reactant complex of the gas-phase reaction Mo(MeCp)(CO)(NO) + cyclo[NHSiH2NHSiH2] → MoH(cyclo[NSiH2NHSiH2])(MeCp)(CO)(NO), singlet; second reactant: a molecular model of a silazane ring of two Si; surface modeled: silicon nitride by ωB97X-D3(BJ) (remark: a structure keeps a stray imaginary mode) → entropy difference ΔS vs. free reactants (298 K, 1 bar) -184.0 J/(mol K)
O on Te's site beside a vacancy of Te across the layer in free-standing monolayer 2H-MoTe₂ by r2SCAN+rVV10 (remark: a lower bound, as the guest's own compounds aren't counted; not checked against measurements) → E_f (q = 0, Mo-rich, μ_O from O₂ gas) -0.46 eV, E_f (q = 0, Te-rich, μ_O from O₂ gas) 0.20 eV
subsurface interstitial H under the Cu(111) surface, the most weakly bound atom of an adsorbed layer of 15.8 H atoms/nm² (8 per cell), with the others left on the surface, most stable site 2.15 to 4.3 Å deep by rev-vdW-DF2 (remark: this method missed its lab check on pure metals) → energy referenced to hydrogen adsorbed on the surface 0.39 eV
gaseous SiCl2(PH3), name: dichloro(phosphine)silicon by CCSD(T)//ωB97X-D3(BJ) (remark: not checked against measurements) → first vertical ionization energy 8.63 eV, AIE 7.84 eV, adiabatic electron affinity (anion is a weakly bound complex of fragments) 1.05 eV, VDE (fragmented anion, loosely held together) 1.56 eV
β-Si₃N₄(0001) with NH₂ and NH coverages of 6.0 and 6.0 nm⁻², band of the symmetric N-H stretch of weakly hydrogen-bonded NH2 bonded to Si (9 modes per cell), 1.5 nm² cell by r2SCAN+rVV10 → mean bond length ⟨r⟩ of the stretching bonds 1.011 angstrom, bond-projected interatomic force constant in Cartesian coordinates 41.8 eV/Å², H···N H-bond distance 2.24 angstrom
bare TiN(100) versus amorphous Si3N4 with 4.3 NH2 and 4.3 NH per nm², initial uptake of bis(ethylcyclopentadienyl)ruthenium after the inhibitor acetic acid (100 Pa; a full layer wherever it stays), precursor at 10 Pa by transition-state theory on rev-vdW-DF2//r2SCAN+rVV10 (no better than guessing on published processes) (remark: this method missed its lab check on sticking probabilities; first steps on ideal surfaces, not a film's selectivity; one patch of a glass that a learned potential made; the slab has a lower form; this approach missed its lab check on selectivity; uptake on Si3N4 may be too low; uptake on TiN(100) may be too low) → decimal log of the ratio of uptake rates on TiN(100) and on Si₃N₄ at 150 °C -5.0, decimal log of the ratio of uptake rates on TiN(100) and on Si₃N₄ at 250 °C -4.0, decimal log of the ratio of uptake rates on TiN(100) and on Si₃N₄ at 350 °C -3.2
an O vacancy near the interface of amorphous SiO2 on amorphous InGaZnO4 (model 2), 1.2 Å into the amorphous InGaZnO4 from interface 1 by TASK (remark: one site in one model; the glass itself may hold the carrier; the defect moves or rebonds away from this site; a nearby site is lower; a lower structure may be missing; the same calculation in HSE06 missed its lab check) → E(+2/0) − E_V, with E_V of amorphous InGaZnO₄ 2.16 eV
clean Cu(111) surface versus an a-SiO₂ surface with 4.1 OH groups per nm², initial uptake of Hf(NO3)4 after the inhibitor bis(dimethylamino)dimethylsilane (100 Pa; a layer with a one-molecule gap in each cell wherever it stays), precursor at 10 Pa by transition-state theory on rev-vdW-DF2//r2SCAN+rVV10 (no better than guessing on published processes) (remark: this method missed its lab check on sticking probabilities; first steps on ideal surfaces, not a film's selectivity; one patch of a glass that a learned potential made; the slab has a lower form; this approach missed its lab check on selectivity; uptake on Cu(111) may be too high; uptake on SiO2 may be too high) → log10 of the Cu(111)/SiO₂ uptake rate ratio at 150 °C 3.5, log10 of the Cu(111)/SiO₂ uptake rate ratio at 250 °C 3.9
the reaction SiCH3* → CH3* + Si* on Si-terminated TiSi(210) (axes b < c < a) by optB88-vdW//rev-vdW-DF2 (remark: the same calculation in rev-vdW-DF2 missed its lab check) → intrinsic activation energy of the surface step, from the adsorbed reactant 0.95 eV
acetic acid adsorbed on hydroxylated wurtzite ZnO(0001), with 5.6 bridging OH per nm², coverage 0.92 per nm², intact by ωB97M-V//r2SCAN+rVV10 (remark: not checked against measurements; the slab has an unscreened polarization field; at best metastable, as a reacted form is lower in r2SCAN+rVV10; a bond of the surface opens) → ΔE_ads (negative means binding) -1.23 eV
initially clean bixbyite In₂O₃(111) after adsorption of 10.1 HCl/nm², reaction HCl(g) → HCl(surface, split or whole), 1.78 nm² cell by (RPA+rSE)@PBEsol//r2SCAN+rVV10 (remark: not checked against measurements; a rebuilt layer, which a real surface needn't reach) → coverage-averaged reaction energy, 0 → this coverage -1.15 eV
rutile stannic oxide, Au atom occupying a Sn lattice site, charge +1 by r2SCAN → interatomic separation r(Au-O) for the 6 O atoms closest to Au 2.02 angstrom, Au–O bond-stretching force constant (6 nearest O neighbours) 12.3 eV/Å²
gallium(III) nitride (GaN), complex of an O atom occupying a N lattice site and a F atom occupying a N lattice site, charge +1, atom: Ga with 2 N at 2.00 Å, 1 O at 2.11 Å, 1 F at 2.43 Å and 1 Ga at 2.70 Å, 2.1 Å from the defect by r2SCAN → QTAIM atomic charge of Ga in the ground state 1.08 e, change in Ga Bader charge relative to the perfect crystal -0.53 e
Ti2AlN [P63/mmc], Co on N's site by optB86b-vdW on r2SCAN geometries (remark: not checked against measurements) → Co impurity formation energy, referenced to bulk Co and N₂ 6.99 eV
amorphous indium zinc oxide (1:1 In:Zn) with one O replaced by N, charge +1, as N bonded to an O, with O bonded to Zn at 1.95 Å, In at 2.14 Å, In at 2.54 Å, and N bonded to Zn at 1.99 Å, In at 2.15 Å, In at 2.25 Å by r2SCAN (remark: a learned potential made the glass) → d(O–N) 1.516 angstrom, maximum harmonic wavenumber ν̃_max of the defect atoms, host held fixed 794 cm⁻¹, Bader charge on that O atom -0.91 e, Bader charge on that N atom -0.84 e
an isolated pair of neutral Al and Sb atoms, lowest electronic state found, head-on collision, by centre-of-mass energy by scalar-relativistic Hartree-Fock (remark: not checked against measurements) → r_min at 1000 eV 0.542 angstrom
gaseous AlMe2(OH)⁻, doublet, anion of: hydroxodimethylaluminium by ωB97X-D3(BJ) (remark: the ion is at best metastable) → Hirshfeld atomic charge of Al 0.07 e, Hirshfeld charge on each CH3 ligand -0.34 e, sum of Hirshfeld atomic charges over the OH ligand -0.36 e, Al Hirshfeld spin population 0.75, Hirshfeld spin population ρ_spin of each coordinated methyl group 0.08, Hirshfeld spin on the coordinated OH group 0.07
hydroxylated m-HfO₂(1̄11) with terminal and bridging OH coverages of 2.3 and 2.3 nm⁻², intact adsorbed HCl, coverage 0.76 per nm² by r2SCAN on r2SCAN+rVV10 geometries (remark: at best metastable, as a reacted form is lower) → vacuum-level shift upon adsorption (vs. the adsorbate-free surface) 0.04 eV
the product complex of the gas-phase ligand exchange RhCl(PF3)2 + AlI3 → RhI(PF3)2 + AlClI2, singlet by r2SCAN-D4//ωB97X-D3(BJ) (remark: not checked against measurements) → ΔH(298 K) relative to separated reactants -202.9 kJ mol⁻¹
the gas-phase dissociative ionization e⁻ + Si(O)MeCl → Si(O)Me + Cl⁺ + 2 e⁻ by CCSD(T)//ωB97X-D3(BJ) (remark: not checked against measurements) → thermodynamic threshold (T = 0 K) 17.45 eV
hexagonal aluminium nitride (AlN) [No. 186], cleavage fracture along a (101̄0) sheet of He_i defects, wurtzite structure, 1.62 He per nm² or 1 per 4 primitive cells of the plane, neutral cell, cut between atomic planes 1.79 Å apart, with Al and N outermost on both sides by r2SCAN+rVV10 on r2SCAN geometries (remark: not checked against measurements; may depend on the slab's thickness) → segregation energy per He atom from the bulk to the relaxed fracture surface (negative for an embrittler) -2.09 eV, relative change in relaxed W_sep vs. the pure crystal -10.4 %, relaxed W_sep (total for the two surfaces) 4.70 J/m²
Ca4Sn3O10 [P21/c] by DD-PBE0 on r2SCAN+rVV10 geometries (remark: the Ruddlesden-Popper cell can't hold tilts that may lower it) → theoretical band-gap energy 5.05 eV
gas-phase DEA channel TaF₃(NH₂) + e⁻ → TaF₃⁻ + NH₂ by PBE0-D3(BJ)//ωB97X-D3(BJ) (remark: not checked against measurements) → thermodynamic threshold (T = 0 K) 3.05 eV
amorphous SiO2 with 4.1 OH per nm², reaction O-H* + HfCl4 → O-HfCl3* + HCl at a full inhibitor layer of trimethoxy(phenyl)silane (bound by SiPh(OMe)3 + H* → SiC8H11O2* + CH4O; 2.1 per nm²), less one molecule per cell,, 1.45 nm² cell, gas at 10 Pa by transition-state theory on rev-vdW-DF2//r2SCAN+rVV10 (remark: not checked against measurements; one patch of a glass that a learned potential made; the reference layer relaxed to a lower form; the slab has a lower form; with estimated vibrations) → k_B T² d ln k/dT for the reaction from the adsorbed state at 250 °C 0.63 eV, base-10 logarithm of the unimolecular rate constant from the adsorbed state in s⁻¹ at 250 °C 7.1, log10 k_r (reverse reaction, k_r in s⁻¹) at 250 °C 10.6, log10 of the probability of reaction per gas-surface collision at 250 °C -0.1
gas-phase reaction Mo(PhMe)2 → Mo(PhMe) + PhMe by a collision-limit estimate on ωB97M(2)//PBE0-D3(BJ) with Lindemann falloff (remark: not checked against measurements) → log₁₀ k_ub (s⁻¹), upper bound at T = 300 °C and p(N₂) = 100 Pa -14.6
freestanding Hf₀.₅Zr₀.₅O₂ membrane with (110) faces and 8 cation layers, derived from the polar oIII polymorph (Pca2_1), polar axis c, Hf and Zr in alternate planes, with 5 H2O taken up on each face per 37 Å² cell by one-shot HSE06 on r2SCAN+rVV10 orbitals and geometries (remark: this method missed its lab check; some molecules are loosely bound and turn easily; sensitive to the arrangement of H; the k-mesh can miss a band edge) → ionisation energy from the bulk band edge (mean of both faces) 6.50 eV
atomic iodine adsorbed on ruthenium (0001) with oxygen preadsorbed at 11.8 atoms/nm², 1.02 nm² cell by rev-vdW-DF2 → smallest bond length between I of the adsorbate and Ru of the surface 2.69 angstrom
free pair of neutral silver and osmium atoms, lowest electronic state found by scalar-relativistic r2SCAN → HOMO energy at 1.5 Å -4.71 eV, HOMO energy at 1.6 Å -4.39 eV, HOMO energy at 1.8 Å -3.92 eV, HOMO energy at 2 Å -4.00 eV, HOMO energy at 2.2 Å -3.98 eV, HOMO energy at 2.4 Å -3.97 eV
(2×1) phase of Cl-covered Si(001), reaction H(g) + Cl* → HCl(g) (abstraction by a radical) at a surface Ge atom next to Ge, 2.36 nm² cell by HSE06-D3(BJ)//r2SCAN+rVV10 with a ωB97M-V cluster correction (remark: not checked against measurements) → E_ads before reaction (negative = bound) 0.01 eV, overall reaction energy, from separated reactants to separated products -0.90 eV, reaction energy from separated reactants to adsorbed products, before desorption -1.18 eV, desorption energy of the gaseous product 0.28 eV
free pair of neutral scandium and molybdenum atoms, lowest electronic state found, classical scattering by the repulsive part of the potential, by centre-of-mass energy by scalar-relativistic MP2 (remark: not checked against measurements; less sure, as one determinant describes the pair poorly; far from CCSD(T), as second order isn't enough) → momentum-transfer cross section at 100 eV 3.77 Å², momentum-transfer cross section at 300 eV 2.40 Å², momentum-transfer cross section at 1000 eV 1.32 Å²
InGaZnO4 [P2/m], N on O's site next to a vacancy of In, Ga and Zn ordered in rows, charge +4, C1 symmetry, local vibrational mode: the 4th highest of 5 by r2SCAN (remark: its lab check passed, but had no case like this; the structure may be metastable in r2SCAN) → change in harmonic vibrational frequency on ¹⁵N labelling of the ¹⁴N atom of the defect -19.7 cm⁻¹
an isolated pair of neutral Ne and Kr atoms, lowest electronic state found, spin-unrestricted by scalar-relativistic r2SCAN → S² expectation value at an internuclear distance of 0.15 Å 2.00, S² expectation value at an internuclear distance of 0.2 Å 2.00, S² expectation value at an internuclear distance of 0.25 Å 2.00, S² expectation value at an internuclear distance of 0.3 Å 2.00, S² expectation value at an internuclear distance of 0.35 Å 0.00, S² expectation value at an internuclear distance of 0.4 Å 0.00